Calculations on the etch step F2(g) → F (on a further Si) + F (on the site's own Sn and its neighbour Si), with the surface's Sn-Si parted (the first reaction of F2 near the Sn-Si back bond of (*Si)2(*SiF)SnF; Sn in place of the reacting Si atom) on Si(100)-(2×1), with one F on each dimer atom (1.18 nm² cell) with HSE06-D3(BJ)//r2SCAN+rVV10 (remark: not checked against measurements) yield a reactant adsorption energy (negative if bound) of 0.02 eV and a ΔE (separated reactants → product) of -6.48 eV.

Calculations on the reaction O-H* + LaCp3 → O-La(C5H5)2* + CpH (first ligand exchange) on α-cristobalite SiO2(101) with 4.9 single silanols per nm² (1.63 nm² cell) with RPBE//r2SCAN+rVV10 (remark: not checked against measurements) yield a reactant adsorption energy (negative if bound) of -0.03 eV, a reaction energy from separated reactants to separated products of 0.24 eV, an E_rxn at the preferred site among those considered (non-interacting reactants to non-interacting products) of -0.11 eV, a ΔE (separated reactants → adsorbed products, before desorption) of 0.11 eV and a ΔE for desorption of the volatile product of 0.13 eV.